- ordered In0.5Ga1.5NAs(11-20) slab (R3m, #160), 9.1 Å film: r²SCAN conduction band minimum below the vacuum level 4.51 eV
- SrGe2P2 (R-3m, #166), free-standing 2D crystal, 1 layer: HSE conduction band minimum below the vacuum level 3.76 eV
- potassium manganese fluoride (KMnF4) (P2_1/c, #14), (010) surface plane, 7.7 Å film: BEEF-vdW conduction band minimum below the vacuum level 4.12 eV
- LaTlSSe (R3m), (11-20) surface, 4.3 Å film: rMS-RPBEl conduction band minimum below the vacuum level 2.01 eV
- TiRuO3 (P21/m), (001) surface, 13.4 Å film: SOGGA conduction band minimum below the vacuum level 4.66 eV
- NaAlP2Se6 (C2, #5), free-standing 2D crystal, 1 layer: rVV10 conduction band minimum below the vacuum level 4.23 eV
- scandium aluminum oxide (ScAlO3) (P2_1/m, #11), (010) surface plane, 6.5 Å film: GGA-PBEsol conduction band minimum below the vacuum level 1.81 eV
- SiP, free-standing 2D crystal: GGA-PBEsol conduction band minimum below the vacuum level 4.54 eV
- CaH2PbO2Br2(010) slab (Cm, #8), 7.8 Å film: r²SCAN+rVV10 conduction band minimum below the vacuum level 2.29 eV
- rubidium copper tantalum selenide (Rb2CuTaSe4) (Fddd, #70), (010) surface plane, 13.8 Å film: r²SCAN conduction band minimum below the vacuum level 2.78 eV
- BaZnSn (P63/mmc), (11-20) surface, 4.6 Å film: r²SCAN+SOC conduction band minimum below the vacuum level 2.58 eV
- titanium indium selenide (Ti3In2Se6) (C2/m, #12), (010) surface plane, 5.3 Å film: r²SCAN conduction band minimum below the vacuum level 4.61 eV
- BiAs3Se6 (P21/m), (010) surface, 3.8 Å film: DFT-LDA conduction band minimum below the vacuum level 4.25 eV
- Ga6P2As3Sb(010) slab (Cm, #8), 6.0 Å film: DFT-LDA conduction band minimum below the vacuum level 4.66 eV
- ordered Cd0.8Hg0.2Se0.2Te0.8(010) slab (Imm2, #44), 11.4 Å film: optB88-vdW conduction band minimum below the vacuum level 4.52 eV
- InGaAs2 (P-4m2), (100) surface, 18.7 Å film: GGA-PBEsol conduction band minimum below the vacuum level 4.36 eV
- silver chromium gallium fluoride (Ag2CrGaF8) (Cmmm, #65), (010) surface plane, 3.8 Å film: HSE conduction band minimum below the vacuum level 3.92 eV
- hafnium tungsten titanium oxide (HfWTi2O8), (100)-oriented film, about 10 Å thick ({100} on the underlying tetragonal axes), with S for the outermost O: HSE (remark: doubtful) conduction band minimum below the vacuum level 5.64 eV
- CdHgOSe (Pca21), (100) surface, 6.7 Å film: HSE12s+SOC (remark: doubtful: this k-mesh is coarse for a metal) conduction band minimum below the vacuum level 4.53 eV
- HgGa4As4S (R3m), (11-20) surface, 6.0 Å film: HSEsol conduction band minimum below the vacuum level 4.49 eV
- PtTeSe4 (C2/m, #12), free-standing 2D crystal, 1 layer: rVV10 conduction band minimum below the vacuum level 4.70 eV
- CaGeO3 perovskite (Pnma), (100) surface, 10.6 Å film: r²SCAN conduction band minimum below the vacuum level 4.22 eV
- Pb4SnSSe4 (C2/m), (110) surface, 8.1 Å film: rev-vdW-DF2 conduction band minimum below the vacuum level 3.87 eV
- strontium arsenide (Sr3As2) (P-3m1, #164), (0001) surface plane, 20.2 Å film: TASK conduction band minimum below the vacuum level 0.82 eV
- RhAsTe, (001)-oriented film, about 12 Å thick, with Bi for the outermost As: r²SCAN conduction band minimum below the vacuum level 4.38 eV
- ordered Cd0.6Zn0.4S0.6Se0.4(100) slab (Imm2, #44), 6.0 Å film: GGA-PBEsol conduction band minimum below the vacuum level 4.04 eV
- lead tin sulfide (PbSn4S5) (I4, #79), (100) surface plane, 9.1 Å film: HISS conduction band minimum below the vacuum level 3.29 eV
- ordered InGa0.5Al0.5S3(010) slab (C2/c, #15), 7.8 Å film: r²SCAN+rVV10 conduction band minimum below the vacuum level 4.86 eV
- Al6PAs5(010) slab (Cm, #8), 6.0 Å film: HSE conduction band minimum below the vacuum level 4.94 eV
- ordered In0.5GaAl0.5O3(11-20) slab (R-3, #148), 5.2 Å film: r²SCAN+D4 conduction band minimum below the vacuum level 4.73 eV
- cesium yttrium manganese bromide (CsYMnBr6) (P312, #149), (11-20) surface plane, 10.5 Å film: r²SCAN conduction band minimum below the vacuum level 3.05 eV
- indium cadmium bromide (InCdBr3) (Pnma, #62), (010) surface plane, 8.1 Å film: GGA-PBEsol conduction band minimum below the vacuum level 3.10 eV